Relaxed structures from a DFT study of an O vacancy near the interface of amorphous HfO2 on amorphous Al2O3

They can include metastable forms and reference structures, such as a clean host or a free molecule. Learned potentials proposed many of the starting structures, and made any amorphous part.

A periodic cell (Al52Hf40O157, charge -2), relaxed in r2SCAN:
249
Lattice="11 0 0 0 11 0 0 0 23.3476" pbc="T T T"
Al 7.773 5.742 0.029
Al 3.304 7.199 0.047
O 0.768 4.543 0.154
Hf 0.041 6.576 0.284
Hf 1.193 9.537 0.349
Hf 4.726 2.322 0.445
O 2.42 0.192 0.522
O 9.685 3.086 0.51
O 3.765 5.498 0.538
O 7.073 7.265 0.643
Hf 8.177 1.841 0.811
Hf 4.487 10.033 1.009
Hf 8.026 8.965 1.12
O 1.732 7.638 1.176
O 9.988 8.208 1.164
O 4.411 7.872 1.358
O 8.599 10.971 1.423
O 7.471 4.993 1.628
O 1.012 1.98 1.679
O 6.283 9.863 1.841
O 5.057 3.797 1.939
Hf 5.346 5.88 1.903
O 4.379 1.176 2.001
O 10.182 5.64 2.024
Hf 0.056 3.787 2.182
O 0.81 9.899 2.323
O 6.987 1.75 2.508
O 3.375 9.964 2.671
Hf 2.347 0.783 2.797
O 1.619 4.443 3.079
Hf 2.861 8.026 3.141
Hf 10.603 8.412 3.16
O 8.402 9.053 3.193
O 3.852 6.297 3.32
Hf 8.406 5.253 3.391
Hf 7.331 10.928 3.431
O 9.533 3.456 3.534
O 6.58 6.477 3.544
Hf 5.278 2.663 3.635
O 1.116 7.261 3.725
O 3.484 1.872 4.153
O 9.382 6.964 4.188
O 9.002 0.6 4.377
O 1.249 0.871 4.442
O 7.099 3.938 4.369
O 4.527 4.264 4.617
Hf 2.608 5.124 4.658
Hf 7.458 7.955 4.823
O 6.391 9.75 4.813
O 6.456 1.499 4.962
O 3.217 8.526 5.015
O 10.707 9.193 4.98
Hf 8.406 2.48 5.112
Hf 10.753 0.139 5.481
O 1.919 3.481 5.593
Hf 5.683 5.551 5.743
O 7.718 6.032 5.81
O 5.76 7.589 5.948
O 4.221 0.21 5.957
O 9.993 4.971 6.049
O 1.27 6.01 6.047
Hf 10.489 7.124 6.049
Hf 2.691 1.611 6.234
O 10.239 2.054 6.235
Hf 4.595 9.234 6.205
O 8.606 8.537 6.331
O 3.769 5.939 6.439
O 1.401 0.009 6.801
O 7.778 0.783 7.018
Hf 5.712 1.172 7
O 4.408 2.785 6.97
O 8.027 3.152 6.957
Hf 0.603 4.089 7.02
O 0.89 8.2 7.26
O 9.914 10.574 7.4
Hf 8.408 5.055 7.499
O 6.226 4.961 7.595
Hf 2.493 6.976 7.669
Hf 7.929 9.848 7.684
O 1.592 2.46 7.82
O 5.878 10.201 7.762
O 9.735 6.736 7.853
O 3.651 8.693 7.962
Hf 9.296 1.676 8.118
Hf 0.627 9.909 8.3
O 3.56 0.753 8.392
O 10.066 3.745 8.446
O 1.606 5.239 8.383
O 6.022 2.105 8.815
Hf 4.962 3.845 8.763
O 7.869 8.547 9.191
O 10.957 0.948 9.343
O 4.218 5.841 9.409
O 8.349 5.433 9.543
Hf 2.131 1.648 9.615
Hf 4.194 10.252 9.681
O 3.241 3.438 9.784
Hf 9.364 7.25 9.813
O 10.845 8.699 9.848
O 1.951 10.281 9.789
O 8.517 2.401 9.923
O 2.077 7.247 9.859
Hf 2.26 5.199 10.291
Hf 9.656 4.079 10.508
O 5.93 10.958 10.486
O 0.841 3.768 10.569
Hf 6.74 1.791 10.691
O 5.911 3.79 10.679
Hf 4.641 7.188 10.841
Hf 7.341 9.542 10.933
O 3.608 0.928 10.972
O 10.511 6.002 11.014
Hf 10.139 0.644 11.222
Hf 1.45 8.79 11.246
O 3.562 8.884 11.201
O 8.495 7.88 11.539
O 1.228 1.373 11.597
O 8.127 0.502 11.829
O 10.104 2.583 11.943
Al 6.577 4.663 12.044
O 3.258 6.028 11.983
O 6.205 6.445 11.951
O 8.323 4.444 12.081
O 10.936 10.033 12.139
Al 0.828 3.065 12.204
Al 2.793 1.084 12.551
O 6.541 2.24 12.729
Al 10.741 6.226 12.765
O 1.115 7.389 12.823
Al 7.52 7.358 12.95
O 6.943 9.128 12.977
O 0.559 4.67 13.11
O 2.12 10.447 13.243
O 2.275 2.863 13.274
Al 8.174 1.418 13.412
O 4.284 0.635 13.555
O 9.096 6.347 13.603
Al 2.756 6.646 13.603
O 9.833 0.722 13.735
O 6.619 4.63 13.862
Al 0.359 10.674 13.873
Al 8.408 4.585 13.981
O 3.562 8.217 13.998
Al 5.624 1.593 14.091
Al 3.606 10.042 14.229
O 8.733 2.869 14.339
O 7.016 0.54 14.543
O 4.391 5.88 14.466
Al 1.554 4.063 14.624
Al 6.87 9.765 14.618
O 6.772 7.297 14.716
O 0.889 1.211 14.913
Al 10.28 2.117 14.97
O 1.962 5.831 15.034
Al 4.928 7.55 14.995
Al 5.401 4.619 15.111
O 10.851 9.648 15.234
O 5.22 9.513 15.275
O 5.242 2.799 15.373
O 10.91 3.794 15.419
O 8.238 9.197 15.608
O 8.46 5.208 15.813
O 3.149 10.86 15.754
O 2.477 3.216 15.947
Al 8.229 7.314 15.859
Al 2.25 1.374 16.001
O 9.998 7.088 16.221
O 9.687 1.214 16.363
Al 10.285 5.189 16.443
Al 9.347 10.418 16.351
Al 0.073 8.459 16.513
O 4.317 7.351 16.658
Al 2.312 6.272 16.773
O 5.871 4.902 16.863
Al 4.377 10.321 16.984
Al 5.536 2.396 17.141
O 1.653 7.936 17.14
Al 7.649 4.68 17.323
O 5.347 0.724 17.405
O 7.276 2.864 17.36
O 0.765 5.535 17.355
O 7.374 7.186 17.463
Al 8.535 1.661 17.576
O 10.355 9.692 17.649
O 8.027 10.989 17.604
O 2.51 1.573 17.722
Al 2.566 3.408 17.751
Al 5.627 7.627 17.788
O 3.22 5.187 17.871
O 9.638 4.403 17.96
O 5.524 9.337 18.014
O 2.971 10.092 18.177
O 4.437 3.178 18.393
Al 4.924 4.99 18.439
Al 2.138 8.676 18.678
Al 6.844 10.301 18.671
O 1.204 3.559 18.94
Al 0.196 5.059 19.025
O 9.166 2.067 19.141
O 7.643 5.152 19.057
Al 2.706 0.531 19.228
O 5.332 6.596 19.155
Al 10.708 10.388 19.247
Al 8.021 7.017 19.253
O 0.873 0.656 19.538
O 9.736 6.937 19.517
O 7.648 8.909 19.482
Al 8.849 3.868 19.587
O 0.71 9.008 19.685
O 3.083 7.942 19.937
O 1.134 6.279 19.968
O 6.715 0.462 20.088
Al 1.02 2.326 20.198
O 2.773 2.014 20.272
O 5.368 4.462 20.259
Al 3.993 3.238 20.389
O 9.468 10.789 20.409
Al 8.283 1.297 20.53
Al 0.021 7.582 20.476
O 3.791 10.67 20.526
O 10.296 4.253 20.554
O 7.852 3.066 20.84
Al 2.708 6.341 20.793
Al 5.741 6.121 20.978
O 7.269 7.023 20.97
O 3 4.561 21.126
Al 3.993 8.915 21.147
Al 7.259 8.758 21.194
Al 5.294 0.335 21.259
O 5.088 2.27 21.412
O 5.674 9.411 21.519
Al 6.408 3.518 21.637
O 4.341 6.997 21.715
O 0.511 2.441 21.911
O 0.066 8.116 22.185
Al 9.527 10.638 22.167
O 8.471 1.034 22.298
Al 10.395 3.9 22.37
O 6.427 5.128 22.389
O 1.952 6.387 22.43
O 8.371 9.319 22.449
O 9.437 5.561 22.74
O 3.131 8.996 22.781
Al 2.523 4.606 22.913
O 0.073 10.979 22.889
O 5.175 0.415 23.039
O 2.859 2.84 23.23
Al 1.376 1.595 23.295
O 6.648 2.761 23.279

A periodic cell (Al52Hf40O157, charge -2), relaxed in r2SCAN:
249
Lattice="11 0 0 0 11 0 0 0 23.3476" pbc="T T T"
Al 7.786 5.737 0.034
Al 3.32 7.185 0.032
O 0.767 4.537 0.157
Hf 0.045 6.571 0.286
Hf 1.196 9.529 0.338
O 2.416 0.188 0.512
Hf 4.712 2.31 0.452
O 9.678 3.084 0.505
O 3.773 5.473 0.525
O 7.106 7.264 0.642
Hf 8.173 1.84 0.812
Hf 4.5 10.022 0.994
Hf 8.04 8.965 1.112
O 1.746 7.634 1.163
O 10.008 8.211 1.162
O 4.424 7.844 1.347
O 8.614 10.98 1.443
O 7.471 4.972 1.622
O 1.002 1.964 1.677
O 6.301 9.863 1.806
Hf 5.354 5.838 1.893
O 4.383 1.135 1.993
O 5.055 3.76 1.963
O 10.171 5.629 2.022
Hf 0.055 3.779 2.175
O 0.808 9.915 2.317
O 6.999 1.737 2.534
O 3.371 9.929 2.643
Hf 2.331 0.742 2.776
O 1.62 4.434 3.064
Hf 2.865 7.981 3.093
Hf 10.603 8.428 3.161
O 8.409 9.047 3.192
O 3.861 6.253 3.309
Hf 8.409 5.249 3.393
Hf 7.345 10.912 3.431
O 9.532 3.448 3.531
O 6.587 6.453 3.52
Hf 5.303 2.613 3.661
O 1.103 7.263 3.685
O 3.489 1.825 4.133
O 9.388 6.967 4.187
O 9 0.575 4.423
O 7.083 3.911 4.354
O 1.26 0.839 4.452
O 4.521 4.205 4.62
Hf 2.623 5.093 4.651
O 6.308 9.688 4.691
Hf 7.465 7.931 4.817
O 6.493 1.45 5.03
O 3.195 8.495 4.963
O 10.673 9.169 5.001
Hf 8.41 2.476 5.098
Hf 10.752 0.113 5.516
O 1.904 3.449 5.568
Hf 5.697 5.508 5.703
O 7.741 5.982 5.754
O 5.75 7.528 5.882
O 4.217 0.199 6.001
O 1.27 6.009 6.005
Hf 10.507 7.118 6.046
Hf 4.644 9.22 6.04
Hf 2.685 1.586 6.146
O 10.017 4.954 6.054
O 10.248 2.039 6.252
O 3.769 5.883 6.412
O 8.495 8.533 6.39
O 1.436 10.989 6.818
O 8.03 3.107 6.945
O 4.414 2.748 7.006
Hf 0.602 4.03 7.02
Hf 5.676 1.12 7.173
O 0.877 8.209 7.251
O 7.711 0.721 7.362
O 9.92 10.546 7.38
Hf 8.424 5.027 7.486
O 6.253 4.958 7.561
Hf 2.46 6.945 7.609
O 5.891 10.02 7.691
O 1.663 2.392 7.822
O 9.702 6.749 7.831
O 3.681 8.618 7.824
Hf 7.961 9.722 7.886
Hf 9.306 1.673 8.166
O 1.603 5.209 8.325
Hf 0.614 9.937 8.345
O 10.067 3.733 8.423
O 3.833 0.664 8.535
Hf 4.971 3.906 8.754
O 6.014 2.167 8.939
O 0.013 0.89 9.344
O 4.224 5.854 9.388
Hf 4.284 9.824 9.412
O 8.348 5.417 9.526
Hf 2.32 1.609 9.578
O 3.212 3.485 9.698
O 8.702 10.657 9.677
O 2.021 7.243 9.779
Hf 9.351 7.248 9.79
O 2.11 10.274 9.761
O 10.889 8.684 9.859
O 8.633 2.313 9.963
Hf 2.228 5.239 10.255
O 5.85 10.761 10.342
Hf 9.608 4.035 10.534
O 0.782 3.877 10.572
O 5.789 3.856 10.747
Hf 6.017 1.696 10.913
Hf 4.754 7.045 10.888
Hf 7.395 9.574 10.944
O 10.454 6.039 11.032
Hf 9.938 0.682 11.13
O 3.636 8.757 11.124
O 4.007 1.44 11.183
Hf 1.48 8.813 11.232
O 1.473 1.478 11.48
O 8.462 7.888 11.494
O 7.904 0.597 11.852
O 10.195 2.534 11.981
O 3.233 6.022 11.968
O 6.273 6.373 12.02
O 8.33 4.396 12.133
O 10.948 10.144 12.054
Al 0.89 3.09 12.159
Al 6.574 4.544 12.154
Al 2.887 1.245 12.596
O 6.407 2.386 12.848
Al 10.742 6.246 12.755
O 1.116 7.427 12.801
Al 7.534 7.354 12.957
O 6.928 9.118 12.98
O 0.563 4.699 13.108
O 2.148 10.506 13.171
O 2.287 2.926 13.315
Al 8.107 1.451 13.422
O 9.096 6.377 13.604
Al 2.749 6.661 13.59
O 4.285 0.671 13.654
O 9.738 0.692 13.757
Al 0.339 10.717 13.801
Al 8.432 4.613 14.024
O 6.651 4.675 13.962
O 3.545 8.24 13.992
Al 5.592 1.644 14.232
Al 3.566 10.063 14.233
O 8.701 2.879 14.352
O 4.388 5.91 14.467
O 6.978 0.567 14.571
Al 1.524 4.094 14.624
Al 6.855 9.777 14.618
O 6.766 7.335 14.746
O 0.865 1.241 14.848
Al 10.252 2.133 14.936
O 1.955 5.858 15.032
Al 4.916 7.584 14.999
Al 5.399 4.674 15.163
O 10.874 9.675 15.184
O 5.198 9.536 15.28
O 10.87 3.827 15.401
O 5.198 2.866 15.46
O 8.242 9.233 15.601
O 8.47 5.241 15.841
O 3.082 10.845 15.766
Al 8.229 7.353 15.874
Al 2.2 1.38 15.997
O 2.416 3.226 15.959
O 10.004 7.123 16.217
Al 9.362 10.461 16.309
O 9.708 1.256 16.371
Al 10.279 5.216 16.451
Al 0.087 8.496 16.475
O 4.313 7.374 16.665
Al 2.303 6.288 16.771
O 5.875 4.953 16.906
Al 4.361 10.326 16.976
O 1.65 7.953 17.132
Al 5.527 2.418 17.195
Al 7.651 4.71 17.347
O 5.32 0.742 17.378
O 7.27 2.888 17.387
O 0.761 5.547 17.359
O 7.382 7.21 17.482
O 8.033 0.017 17.595
Al 8.543 1.689 17.578
O 10.372 9.732 17.611
O 2.495 1.579 17.718
Al 2.545 3.418 17.75
Al 5.629 7.642 17.792
O 3.214 5.198 17.864
O 9.635 4.423 17.974
O 5.534 9.357 18.009
O 2.973 10.096 18.186
O 4.419 3.195 18.423
Al 4.91 5.016 18.459
Al 2.13 8.682 18.675
Al 6.864 10.306 18.665
O 1.195 3.569 18.946
Al 0.189 5.07 19.029
O 9.167 2.085 19.149
O 7.645 5.172 19.082
Al 2.699 0.538 19.225
O 5.326 6.62 19.168
Al 10.7 10.401 19.225
Al 8.024 7.032 19.264
O 0.867 0.662 19.535
O 9.737 6.944 19.527
O 7.66 8.923 19.489
Al 8.846 3.882 19.601
O 0.695 9.018 19.671
O 3.07 7.95 19.943
O 1.132 6.287 19.968
O 6.713 0.472 20.079
Al 1.014 2.33 20.196
O 2.766 2.016 20.275
O 5.365 4.477 20.27
Al 3.988 3.241 20.385
O 9.466 10.803 20.398
Al 8.28 1.308 20.53
Al 0.024 7.593 20.475
O 3.788 10.677 20.526
O 10.295 4.263 20.562
Al 2.705 6.343 20.791
O 7.848 3.075 20.853
Al 5.747 6.13 20.984
O 7.27 7.037 20.979
O 2.992 4.56 21.119
Al 3.991 8.923 21.142
Al 5.291 0.344 21.25
Al 7.261 8.771 21.197
O 5.085 2.275 21.407
O 5.673 9.416 21.518
Al 6.401 3.523 21.647
O 4.34 6.996 21.715
O 0.502 2.441 21.909
O 0.082 8.12 22.186
Al 9.535 10.647 22.152
O 8.469 1.034 22.299
Al 10.393 3.9 22.369
O 6.431 5.134 22.399
O 1.953 6.377 22.432
O 8.383 9.329 22.446
O 9.445 5.563 22.739
O 3.137 8.992 22.78
Al 2.519 4.595 22.905
O 0.078 10.98 22.88
O 5.169 0.417 23.028
O 2.848 2.829 23.228
Al 1.364 1.584 23.288
O 6.634 2.754 23.289

A periodic cell (Al52Hf40O157, charge -2), relaxed in r2SCAN:
249
Lattice="11 0 0 0 11 0 0 0 23.3476" pbc="T T T"
Al 7.796 5.728 0.044
Al 3.319 7.184 0.025
O 0.762 4.534 0.143
Hf 0.051 6.569 0.285
Hf 1.199 9.53 0.34
Hf 4.709 2.307 0.441
O 2.416 0.192 0.49
O 9.669 3.089 0.504
O 3.773 5.474 0.514
O 7.126 7.264 0.636
Hf 8.169 1.84 0.809
Hf 4.52 10.014 0.978
Hf 8.064 8.961 1.123
O 1.757 7.634 1.151
O 10.039 8.223 1.168
O 4.441 7.843 1.324
O 8.616 10.979 1.431
O 7.479 4.974 1.635
O 0.989 1.958 1.656
O 6.31 9.85 1.816
O 5.059 3.762 1.932
Hf 5.365 5.832 1.873
O 4.38 1.139 1.979
O 10.177 5.628 2.015
Hf 0.044 3.769 2.176
O 0.833 9.92 2.314
O 6.994 1.74 2.517
O 3.383 9.935 2.609
Hf 2.32 0.735 2.748
O 1.633 4.426 3.011
Hf 2.906 7.986 3.078
Hf 10.646 8.399 3.179
O 8.428 9.053 3.191
O 3.89 6.255 3.288
Hf 8.425 5.252 3.413
Hf 7.345 10.923 3.423
O 6.587 6.461 3.524
Hf 5.286 2.615 3.642
O 9.533 3.46 3.561
O 1.165 7.235 3.678
O 3.477 1.817 4.113
O 9.431 6.967 4.182
O 8.984 0.585 4.414
O 1.235 0.883 4.416
O 7.076 3.928 4.363
O 4.509 4.201 4.591
Hf 2.598 5.112 4.615
O 6.359 9.723 4.744
Hf 7.498 7.941 4.805
O 3.251 8.552 4.924
O 6.45 1.476 5.005
O 10.745 9.194 4.982
Hf 8.374 2.472 5.14
Hf 10.744 0.15 5.489
O 1.876 3.479 5.548
Hf 5.721 5.532 5.622
O 7.77 5.998 5.723
O 5.795 7.562 5.901
O 4.187 0.226 6.044
O 1.289 6.003 6.011
Hf 2.646 1.618 6.099
O 10.017 5.009 6.108
Hf 10.51 7.141 6.109
Hf 4.659 9.242 6.062
O 10.227 2.053 6.245
O 3.785 5.932 6.28
O 8.613 8.54 6.316
O 1.423 0.026 6.783
O 4.369 2.789 6.994
O 8.024 3.158 6.967
Hf 0.595 4.07 7.043
O 7.702 0.78 7.194
Hf 5.636 1.172 7.189
O 0.913 8.188 7.269
O 9.911 10.574 7.373
O 6.246 5.015 7.507
Hf 8.411 5.064 7.511
Hf 2.556 6.862 7.612
Hf 7.942 9.823 7.712
O 5.869 10.075 7.729
O 1.667 2.424 7.805
O 3.678 8.643 7.834
O 9.684 6.791 7.896
Hf 9.285 1.67 8.185
Hf 0.627 9.913 8.287
O 10.05 3.741 8.444
O 1.447 5.295 8.386
O 3.852 0.707 8.625
Hf 4.891 4.015 8.67
O 6.022 2.259 8.906
O 3.92 5.835 9.005
O 7.817 8.521 9.224
O 0.031 0.916 9.309
Hf 4.214 9.832 9.43
Hf 2.262 1.642 9.575
O 8.347 5.417 9.568
O 3.216 3.469 9.712
O 2.06 10.293 9.7
O 10.774 8.785 9.829
O 1.94 7.34 9.895
Hf 9.339 7.269 9.858
O 8.739 2.254 10.051
Hf 2.362 5.36 10.247
O 5.845 10.844 10.357
Hf 9.663 4.04 10.526
O 0.849 3.942 10.595
O 5.693 3.938 10.744
Hf 5.752 1.799 10.857
Hf 7.402 9.658 10.885
O 10.414 6.074 11.091
Hf 10.107 0.755 11.158
O 3.849 1.461 11.224
Hf 1.414 8.833 11.217
O 3.503 9.111 11.279
O 1.372 1.458 11.511
O 8.576 8.113 11.67
O 8.171 0.295 11.897
Hf 4.88 7.758 11.866
Al 6.609 4.691 12.01
O 3.402 6.218 11.961
O 6.439 6.454 12.002
O 10.23 2.618 12.066
O 8.334 4.384 12.105
O 10.978 10.135 12.097
Al 0.928 3.155 12.168
Al 2.796 1.212 12.66
O 6.499 2.148 12.735
Al 10.774 6.259 12.79
O 1.142 7.444 12.861
O 6.464 8.986 12.91
Al 7.662 7.335 12.978
O 0.696 4.771 13.122
O 2.285 2.901 13.348
O 2.123 10.543 13.297
Al 8.145 1.341 13.372
O 4.292 0.647 13.639
O 9.121 6.326 13.623
Al 2.716 6.637 13.588
O 9.789 0.693 13.809
O 6.596 4.594 13.848
O 3.683 8.24 13.864
Al 0.342 10.705 13.852
Al 8.387 4.532 13.977
Al 5.643 1.578 14.179
O 8.65 2.812 14.35
Al 3.577 10.097 14.274
O 6.992 0.459 14.531
O 4.407 5.907 14.48
Al 6.784 9.693 14.592
Al 1.537 4.09 14.655
O 6.793 7.334 14.735
O 0.866 1.246 14.918
Al 10.238 2.121 14.944
Al 5.404 4.617 15.114
O 1.988 5.866 15.07
Al 4.935 7.545 15.057
O 10.866 9.646 15.212
O 5.169 9.499 15.348
O 5.23 2.808 15.407
O 10.851 3.832 15.358
O 8.242 9.202 15.51
O 8.43 5.211 15.813
O 3.102 10.861 15.803
Al 8.226 7.326 15.887
Al 2.202 1.385 16.035
O 2.429 3.237 15.989
O 9.986 7.096 16.231
Al 9.344 10.442 16.278
O 9.694 1.238 16.382
Al 10.253 5.191 16.437
Al 0.063 8.474 16.506
O 4.3 7.361 16.692
Al 2.284 6.272 16.812
O 5.858 4.91 16.873
Al 4.352 10.327 17.023
Al 5.512 2.405 17.173
O 1.634 7.94 17.15
Al 7.638 4.659 17.324
O 5.314 0.737 17.398
O 7.254 2.855 17.375
O 0.736 5.523 17.353
O 7.358 7.226 17.476
Al 8.517 1.649 17.575
O 10.327 9.711 17.617
O 8.002 10.975 17.561
O 2.496 1.582 17.748
Al 2.543 3.418 17.783
Al 5.613 7.647 17.826
O 9.607 4.389 17.946
O 3.202 5.2 17.908
O 5.508 9.354 18.065
O 2.946 10.092 18.201
O 4.419 3.19 18.416
Al 4.917 5 18.457
Al 2.112 8.677 18.691
Al 6.869 10.285 18.683
O 1.172 3.567 18.95
Al 0.16 5.071 19.032
O 7.626 5.154 19.049
O 9.147 2.062 19.139
Al 2.689 0.533 19.248
O 5.326 6.601 19.174
Al 10.682 10.394 19.223
Al 8.019 7.008 19.256
O 0.855 0.651 19.541
O 9.739 6.896 19.499
O 7.673 8.902 19.494
Al 8.829 3.861 19.583
O 0.669 9.004 19.669
O 3.067 7.945 19.942
O 1.129 6.281 19.958
O 6.716 0.461 20.077
Al 0.997 2.324 20.195
O 2.752 2.017 20.285
O 5.365 4.465 20.276
Al 3.983 3.235 20.395
O 9.453 10.794 20.396
Al 8.274 1.3 20.533
O 10.27 4.256 20.548
Al 0.007 7.572 20.471
O 3.788 10.674 20.529
O 7.838 3.067 20.842
Al 2.701 6.335 20.785
Al 5.744 6.117 20.994
O 7.273 7.015 20.969
O 2.99 4.557 21.115
Al 3.993 8.916 21.14
Al 5.297 0.336 21.247
Al 7.267 8.748 21.205
O 5.083 2.264 21.401
O 5.678 9.403 21.507
Al 6.398 3.517 21.647
O 4.34 6.992 21.709
O 0.484 2.439 21.902
O 0.063 8.099 22.174
Al 9.53 10.641 22.153
O 8.469 1.032 22.296
Al 10.384 3.903 22.365
O 6.433 5.129 22.408
O 1.952 6.376 22.423
O 8.385 9.319 22.446
O 9.446 5.56 22.732
O 3.139 8.99 22.77
Al 2.515 4.594 22.905
O 0.078 10.97 22.866
O 5.192 0.411 23.023
O 2.844 2.828 23.214
Al 1.359 1.584 23.273
O 6.634 2.75 23.279

A periodic cell (Al52Hf40O157, charge -1, net moment 1 μB), relaxed in r2SCAN:
249
Lattice="11 0 0 0 11 0 0 0 23.3476" pbc="T T T"
Al 7.764 5.749 0.01
Al 3.298 7.196 0.047
O 0.761 4.542 0.156
Hf 0.036 6.576 0.272
Hf 4.717 2.318 0.442
Hf 1.188 9.533 0.359
O 2.415 0.189 0.542
O 9.682 3.086 0.511
O 3.756 5.495 0.544
O 7.072 7.271 0.638
Hf 8.175 1.842 0.811
Hf 4.485 10.027 1.012
Hf 8.026 8.966 1.12
O 1.725 7.632 1.187
O 9.995 8.218 1.166
O 4.404 7.869 1.36
O 8.59 10.975 1.448
O 7.466 4.997 1.612
O 1.005 1.975 1.689
O 6.282 9.859 1.848
O 5.054 3.796 1.942
Hf 5.341 5.877 1.894
O 4.383 1.179 2.011
O 10.177 5.65 2.027
Hf 0.059 3.791 2.17
O 0.819 9.884 2.348
O 7.002 1.758 2.534
O 3.384 9.962 2.684
Hf 2.347 0.778 2.802
O 1.621 4.441 3.076
Hf 2.852 8.026 3.139
Hf 10.602 8.391 3.16
O 8.404 9.048 3.2
O 3.853 6.303 3.328
Hf 8.405 5.261 3.364
Hf 7.334 10.925 3.426
O 9.534 3.467 3.529
O 6.583 6.478 3.537
Hf 5.274 2.664 3.632
O 1.114 7.243 3.747
O 3.475 1.878 4.157
O 9.381 6.96 4.204
O 8.994 0.593 4.404
O 7.095 3.952 4.358
O 1.253 0.858 4.463
O 4.521 4.264 4.616
Hf 2.605 5.129 4.648
Hf 7.45 7.949 4.814
O 6.378 9.753 4.817
O 6.466 1.512 4.989
O 3.2 8.523 5.024
O 10.709 9.169 5
Hf 8.411 2.499 5.081
Hf 10.748 0.119 5.487
O 1.904 3.488 5.596
Hf 5.686 5.544 5.737
O 7.709 6.038 5.821
O 5.746 7.583 5.936
O 4.212 0.22 5.956
Hf 10.524 7.13 6.049
O 10 4.982 6.062
O 1.287 6.009 6.069
Hf 2.668 1.611 6.22
O 10.235 2.046 6.236
Hf 4.598 9.242 6.172
O 8.571 8.554 6.332
O 3.775 5.922 6.459
O 1.382 0.01 6.826
O 8.028 3.155 6.934
Hf 5.699 1.193 6.99
O 4.398 2.801 6.964
Hf 0.603 4.11 7.023
O 7.753 0.781 7.137
O 0.923 8.193 7.297
O 9.895 10.565 7.422
Hf 8.403 5.062 7.492
O 6.227 4.957 7.6
Hf 2.542 6.968 7.697
Hf 7.909 9.825 7.687
O 1.577 2.477 7.823
O 9.72 6.771 7.843
O 5.842 10.206 7.774
O 3.683 8.704 7.979
Hf 9.316 1.695 8.104
Hf 0.616 9.9 8.322
O 3.532 0.785 8.364
O 10.049 3.733 8.444
O 1.533 5.298 8.429
Hf 4.935 3.857 8.746
O 5.96 2.095 8.838
O 7.877 8.581 9.236
O 10.948 0.955 9.356
O 4.163 5.835 9.353
O 8.361 5.442 9.542
Hf 2.098 1.678 9.618
Hf 4.199 10.317 9.586
O 3.215 3.461 9.788
Hf 9.396 7.241 9.815
O 1.972 10.302 9.783
O 8.471 2.365 9.919
O 10.915 8.655 9.889
O 2.209 7.269 9.959
Hf 2.192 5.175 10.31
O 6.011 10.88 10.428
O 0.825 3.691 10.537
Hf 9.633 4.054 10.506
Hf 6.681 1.809 10.707
O 5.885 3.813 10.676
Hf 4.508 7.146 10.834
O 3.652 0.959 10.937
O 10.562 5.96 10.982
Hf 7.52 9.629 10.994
Hf 10.143 0.639 11.242
O 3.675 8.954 11.167
Hf 1.504 8.848 11.295
O 8.545 7.875 11.549
O 1.242 1.352 11.597
O 8.118 0.525 11.845
O 6.186 6.495 11.912
O 10.1 2.586 11.952
Al 6.562 4.717 12.02
O 3.294 5.971 11.999
O 8.303 4.442 12.056
Al 0.832 3.042 12.203
O 10.932 10.026 12.155
Al 2.821 1.084 12.53
O 6.518 2.231 12.734
Al 10.768 6.218 12.744
O 1.151 7.377 12.799
Al 7.527 7.364 12.94
O 7.004 9.152 12.981
O 0.616 4.67 13.069
O 2.134 10.412 13.191
O 2.293 2.844 13.257
Al 8.163 1.431 13.429
O 4.285 0.627 13.546
O 9.124 6.321 13.573
Al 2.781 6.622 13.619
O 9.828 0.725 13.727
O 6.614 4.654 13.835
Al 0.361 10.675 13.881
Al 8.402 4.593 13.969
O 3.58 8.207 13.964
Al 5.614 1.592 14.107
Al 3.617 10.028 14.216
O 8.726 2.878 14.335
O 4.395 5.886 14.47
O 7.014 0.548 14.554
Al 1.568 4.052 14.615
Al 6.883 9.772 14.629
O 6.787 7.304 14.699
O 0.893 1.206 14.892
Al 10.279 2.12 14.964
O 1.962 5.821 15.032
Al 4.94 7.557 14.992
Al 5.412 4.626 15.106
O 10.856 9.648 15.233
O 5.224 9.51 15.251
O 5.241 2.816 15.362
O 10.91 3.801 15.383
O 8.241 9.201 15.622
O 3.132 10.835 15.736
O 8.452 5.215 15.801
O 2.473 3.202 15.94
Al 8.227 7.32 15.871
Al 2.248 1.359 15.998
O 9.998 7.088 16.211
O 9.685 1.219 16.357
Al 10.277 5.187 16.429
Al 9.348 10.421 16.362
Al 0.073 8.457 16.513
O 4.333 7.369 16.652
Al 2.293 6.262 16.776
O 5.874 4.904 16.86
Al 4.372 10.319 16.979
Al 5.531 2.408 17.132
O 1.652 7.929 17.138
Al 7.654 4.678 17.322
O 0.751 5.526 17.349
O 5.325 0.737 17.354
O 7.273 2.864 17.353
O 7.374 7.188 17.468
Al 8.533 1.666 17.577
O 10.359 9.692 17.65
O 8.031 10.991 17.612
O 2.501 1.563 17.716
Al 2.564 3.399 17.748
Al 5.63 7.637 17.794
O 9.623 4.393 17.943
O 3.216 5.186 17.86
O 5.536 9.351 18.01
O 2.973 10.088 18.174
O 4.431 3.18 18.388
Al 4.921 4.994 18.433
Al 2.139 8.671 18.677
Al 6.866 10.286 18.688
O 1.199 3.557 18.935
Al 0.189 5.057 19.023
O 9.159 2.067 19.143
O 7.64 5.149 19.058
Al 2.703 0.527 19.227
O 5.33 6.599 19.156
Al 10.71 10.386 19.249
Al 8.02 7.005 19.261
O 0.872 0.653 19.542
O 9.738 6.921 19.513
O 7.654 8.894 19.497
Al 8.843 3.864 19.587
O 0.71 9.004 19.683
O 3.082 7.939 19.939
O 1.135 6.275 19.963
O 6.714 0.458 20.089
Al 1.018 2.325 20.197
O 2.772 2.014 20.266
O 5.365 4.459 20.254
Al 3.991 3.238 20.386
O 9.467 10.788 20.408
Al 8.281 1.296 20.535
O 10.293 4.25 20.548
Al 0.02 7.577 20.47
O 3.787 10.667 20.528
Al 2.705 6.339 20.793
O 7.853 3.066 20.852
Al 5.731 6.117 20.978
O 7.268 7.01 20.984
O 2.999 4.559 21.13
Al 3.987 8.914 21.15
Al 7.255 8.746 21.208
Al 5.291 0.332 21.259
O 5.082 2.268 21.415
O 5.671 9.406 21.526
Al 6.403 3.514 21.64
O 4.335 6.995 21.721
O 0.506 2.438 21.912
O 0.061 8.114 22.181
Al 9.532 10.634 22.162
O 8.472 1.027 22.305
Al 10.388 3.895 22.364
O 6.408 5.123 22.395
O 1.945 6.385 22.432
O 8.372 9.319 22.455
O 9.433 5.559 22.736
O 3.121 8.994 22.787
Al 2.517 4.601 22.912
O 0.071 10.978 22.9
O 5.164 0.412 23.042
O 2.848 2.835 23.236
Al 1.366 1.589 23.3
O 6.641 2.754 23.287
